Q: What does DFT (r2SCAN) give for Ga₃GeSbAs₂ [Imm2, no. 44]?
A: The modulus of rigidity (G) is 43 GPa and the elastic modulus (E) is 106 GPa.

Task: estimate the DFT (r2SCAN) result for Ta₃Ru₂ [R3̄m, no. 166].
Answer: modulus of rigidity (G) 99 GPa and elastic modulus (E) 264 GPa

Task: estimate the DFT (r2SCAN) result for CrAl₄ [Im3̄m, no. 229].
Answer: modulus of rigidity (G) 71 GPa and elastic modulus (E) 171 GPa

Task: estimate the DFT (r2SCAN) result for Mg5ZnSn6Sb12 [P1].
Answer: modulus of rigidity (G) 20 GPa and elastic modulus (E) 51 GPa

Task: estimate the DFT (r2SCAN) result for PrNi₂AlSi₂ [Cmmm, no. 65].
Answer: modulus of rigidity (G) 80.5 GPa and elastic modulus (E) 202 GPa

Task: estimate the DFT (r2SCAN) result for Hf3Se4 [P63/m].
Answer: modulus of rigidity (G) 39 GPa and elastic modulus (E) 99 GPa

Task: estimate the DFT (r2SCAN) result for Hf₂SnN MAX phase.
Answer: modulus of rigidity (G) 83 GPa and elastic modulus (E) 213 GPa

Q: What does r2SCAN+U give for bismuth nickel manganese oxide [C2/c, no. 15]?
A: The modulus of rigidity (G) is 71 GPa and the elastic modulus (E) is 182 GPa.

Q: What does r2SCAN+U give for Cu₃MoO₆ [P1, no. 1]?
A: The modulus of rigidity (G) is 43 GPa and the elastic modulus (E) is 111 GPa.

Q: What does DFT (r2SCAN) give for orthorhombic bismuth triborate?
A: The modulus of rigidity (G) is 115 GPa and the elastic modulus (E) is 274 GPa.

Task: estimate the r2SCAN+rVV10 result for In₃Se₄ [R3̄m, no. 166].
Answer: modulus of rigidity (G) 20 GPa and elastic modulus (E) 52 GPa

Q: What does DFT (r2SCAN) give for NaInSn₂Sb₄ [I4̄, no. 82]?
A: The modulus of rigidity (G) is 9 GPa and the elastic modulus (E) is 24 GPa.

Task: estimate the r2SCAN+rVV10 result for Cs2Cu2TiSe4 [P42/mcm].
Answer: modulus of rigidity (G) 21 GPa and elastic modulus (E) 53 GPa

Task: estimate the r2SCAN+rVV10 result for Cd₂GaAsS₂ [Pmn2₁, no. 31].
Answer: modulus of rigidity (G) 24 GPa and elastic modulus (E) 64 GPa

Task: estimate the DFT (r2SCAN) result for L12 LaPb3 [Pm-3m].
Answer: modulus of rigidity (G) 17.8 GPa and elastic modulus (E) 47.9 GPa

Task: estimate the r2SCAN+U result for Mg₁₅CoO₁₆ [R3̄m, no. 166].
Answer: modulus of rigidity (G) 131 GPa and elastic modulus (E) 312 GPa

Task: estimate the DFT (r2SCAN) result for YSc(BO₃)₂ [R3̄, no. 148].
Answer: modulus of rigidity (G) 70 GPa and elastic modulus (E) 184 GPa

Task: estimate the DFT (r2SCAN) result for Hf₃Zr₂NbN₆ [C2/m, no. 12].
Answer: modulus of rigidity (G) 157 GPa and elastic modulus (E) 396 GPa

Q: What does r2SCAN+U give for vanadium dioxyfluoride [Pmm2, no. 25]?
A: The modulus of rigidity (G) is 20 GPa and the elastic modulus (E) is 53 GPa.

Task: estimate the r2SCAN+rVV10 result for In3SbTe3 [Cm].
Answer: modulus of rigidity (G) 15 GPa and elastic modulus (E) 38 GPa

Q: What does r2SCAN+rVV10 give for CdZnInOF₅ [Cmmm, no. 65]?
A: The modulus of rigidity (G) is 31 GPa and the elastic modulus (E) is 86 GPa.

Task: estimate the DFT (r2SCAN) result for VCoB₃ [Cmcm, no. 63].
Answer: modulus of rigidity (G) 224 GPa and elastic modulus (E) 540 GPa

Q: What does DFT (r2SCAN) give for Ca₃NdO₄ [R3̄m, no. 166]?
A: The modulus of rigidity (G) is 81 GPa and the elastic modulus (E) is 200 GPa.

Task: estimate the DFT (r2SCAN) result for Re₄Os₂Ir [P2₁/m, no. 11].
Answer: modulus of rigidity (G) 240 GPa and elastic modulus (E) 602 GPa